According to LAK, neutral hydrogen in an interstitial position in Cd3 Mg3 S5 Se1 (No. 156) (36-atom supercell, elemental reference states) (remark: doubtful: it includes the strain energy of another functional's geometry) has a formation enthalpy of 2.15 eV.

At the vdW-DF-C09 level, a neutral Mo-on-W antisite (next to 6 Se) in W2Mo2Se5Te3 (P3m1) (36-atom cell, from the pure elements) (remark: doubtful: it includes the strain energy of another functional's geometry) shows a formation enthalpy of -0.49 eV.

At the PET-OMat-S+D3(BJ) (machine-learned potential) level, a neutral Sb vacancy in paraelectric SbSI (Pnma) (24-atom cell, from the pure elements) shows a formation enthalpy of 2.27 eV.

According to LDA, a neutral zinc-site vacancy in Mg1 O2 Zn1 (No. 115) (32-atom supercell, elemental reference states) (remark: doubtful) has a formation enthalpy of 6.53 eV.

At the r²SCAN+D3(BJ)-ATM level, a neutral Se vacancy (site 1 of 5) in In8Se5S3 (Pm) (32-atom cell, from the pure elements) (remark: doubtful: it includes the strain energy of another functional's geometry) shows a formation enthalpy of 2.63 eV.

According to PBEsol, a neutral arsenic-on-indium antisite defect in Al1 As3 Ga1 In1 (No. 156) (24-atom supercell, elemental reference states) has a formation enthalpy of 1.42 eV.

According to SevenNet-l3i5 (machine-learned potential), a neutral aluminum-site vacancy (site 3 of 3) in h-TiAl2 (supercell of 36 atoms, under titanium-rich conditions) has a formation enthalpy of 1.29 eV.

At the LDA level, neutral copper in an interstitial position in Ge1 Mg2 O6 Ti1 (No. 146) (40-atom supercell, elemental reference states) shows a formation enthalpy of 4.08 eV.

At the MACE-MPA-0 (machine-learned potential) level, neutral hydrogen in an interstitial position in Ru2 Ta1 Ti1 (No. 225) (32-atom supercell, elemental reference states) shows a formation enthalpy of 0.40 eV.

According to MACE-MPA-0 (machine-learned potential), a neutral Au interstitial in RbLaAu4O8 (I-4) (28-atom cell, from the pure elements) has a formation enthalpy of 2.95 eV.

According to PET-OMAD-S (machine-learned potential), a neutral aluminum-site vacancy in Al2 C3 Hf5 (No. 166) (30-atom supercell, elemental reference states) has a formation enthalpy of 2.26 eV.

According to r²SCAN+D3(BJ), a neutral aluminum-on-arsenic antisite defect (next to 2 Al and 2 Ga) in Al2 As3 Ga2 P1 (No. 115) (+0.5% biaxial strain in the (001) plane of the ordered structure, 32-atom supercell, referenced to the pure elements) (remark: doubtful: it includes the strain energy of another functional's geometry) has a formation enthalpy of 3.46 eV.

According to PET-OMAD-S (machine-learned potential), a neutral aluminum-site vacancy in Al2 Cu1 Mg1 (No. 63) (32-atom supercell, elemental reference states) has a formation enthalpy of 1.43 eV.

At the PBE+D3(BJ) level, a neutral O vacancy (next to 1 Ge and 2 Sn) in SnGeO4 (I41md) (36-atom cell, from the pure elements) (remark: doubtful: it includes the strain energy of another functional's geometry) shows a formation enthalpy of 3.56 eV.

According to PBEsol, a neutral tantalum-site vacancy in γ′-TaCo3 (supercell of 32 atoms, under cobalt-rich conditions) has a formation enthalpy of 3.61 eV.

According to PBE+D3, a neutral tellurium-site vacancy (site 6 of 6) in a sheet of Bi1 Sb3 Te6 (20-atom supercell, elemental reference states) (remark: doubtful: it includes the strain energy of another functional's geometry) has a formation enthalpy of 1.36 eV.